First-principles data

| Compound | Space group | Case | Method | D(E) averaged from about 0.2 eV below to about 0.2 eV above EF [states/eV per atom] |
|---|---|---|---|---|
| PdTe | R3m | (11-20) surface, 11.0 Å film | vdW-DF-cx | 0.461 |